First-principles data

compound  space group  system  theory  remark  result
USb2O6  C2/m  sheet, 2 layers  PBEsol+D3(BJ)-ATM+SOC  -  ionization potential (IP) 5.98 eV
CaPb2Te3  Immm  -  SevenNet-0 (machine-learned potential)  -  bulk modulus B 36 GPa
L21 TiCu2Al  -  Re atom occupying a Ti lattice site (Re(Ti)), 1 in 8  HSE06  -  D(E) averaged from about 0.4 eV below to about 0.4 eV above E_F 0.362 states/eV per atom
CsIO3  Pmn21  Ge atom occupying an I lattice site (Ge(I)), 1 in 6  GGA-PBEsol  doubtful: it relaxed to a cell whose proportions differ from the given one's by over 8%  M_tot per cell 0.538 Bohr magnetons; maximum atom-resolved spin moment 0.093 Bohr magnetons
Al5N4As  Cm  neutral Al vacancy (V(Al)) (next to 3 N), 30-atom cell, from the pure elements  SevenNet-0 (machine-learned potential)  -  formation enthalpy 3.63 eV
KIBr6  P-1  neutral interstitial H atom (H(i)), 24-atom cell  LDA  -  calculated HOMO-LUMO gap 0.462 eV
Hf3ZrTaS10  P3m1  -  GGA-PBEsol  -  D(E) averaged from about 0.4 eV below to about 0.4 eV above E_F 0.228 states/eV per atom
Pd5Au4Bi  P4/mmm  -  GGA-PBEsol  without LO-TO splitting  highest optical phonon frequency at Γ 172 cm⁻¹